Simulation summary

At the CCSD(T)//ωB97X-D3(BJ) level, the gas-phase dissociative ionization e⁻ + NHiPr → iPr⁺ + NH + 2 e⁻ (parent molecule: isopropylaminyl radical) (remark: not checked against measurements) shows a thermodynamic threshold energy at 0 K of 10.69 eV. According to scalar-relativistic r2SCAN, a free pair of neutral rhodium and tungsten atoms (lowest electronic state found, unrestricted calculation) has a total spin squared ⟨S²⟩ at an interatomic distance of 0.4 Å of 3.76, a total spin squared ⟨S²⟩ at an interatomic distance of 0.45 Å of 8.76, a total spin squared ⟨S²⟩ at an interatomic distance of 0.5 Å of 8.75, a total spin squared ⟨S²⟩ at an interatomic distance of 0.6 Å of 8.75, a total spin squared ⟨S²⟩ at an interatomic distance of 0.7 Å of 8.75 and a total spin squared ⟨S²⟩ at an interatomic distance of 0.8 Å of 4.16.